Calculations on C8H18Cl2Cu2S2 in #14 with r2SCAN+rVV10 yield a m*_DOS (electrons) of 6.8 m_0, a conduction band effective density of states Nc at 300 K of 4.5e+20 per cm³, an energy separation to the next conduction band of 0.00 eV, a mh of 4.2 m_0, a hole DOS effective mass of 3.3 m_0 and a valence-band effective DOS at 300 K of 1.5e+20 per cm³.
Calculations on Cs2CaCdI6 (cesium calcium cadmium iodide) in #164 with r2SCAN+rVV10 yield a m*_DOS (electrons) of 0.90 m_0, a conduction band effective density of states Nc at 300 K of 2.1e+19 per cm³, an energy separation to the next conduction band of 1.48 eV, a mh of 1.4 m_0, a hole DOS effective mass of 1.6 m_0 and a valence-band effective DOS at 300 K of 5.1e+19 per cm³.